r2SCAN meta-GGA run on amorphous form of InGaZnO4, O atom (bonded to 2 Ga and 1 Zn; 2.75 Å from the defect) at interstitial H (charge -1; as a hydroxyl; nearest metals Ga at 2.5 Å, Ga at 2.5 Å, Zn at 2.6 Å, Zn at 3.0 Å and In at 3.3 Å) (remark: such values missed their lab check; a learned potential made the glass; it may ionize in a larger cell; metals trap two of the electrons, and in HSE06 such forms are almost never as stable as charge +1; includes a lasting rearrangement of the glass) finished: nuclear quadrupole coupling constant C_Q of ¹⁷O = 5.88 MHz, asymmetry ηQ of the quadrupole coupling tensor = 0.39
r2SCAN+rVV10 run on (100) HfF4, reaction Hf* + 4 F* + 2 HBr(g) → Hf vacancy + HfF2Br2(g) + 2 HF(g) at a top Hf atom (originally bonded to 6 F), 1.52 nm² surface cell (remark: this method missed its lab check on which materials etch) finished: energy of the overall reaction per atom removed = 4.01 eV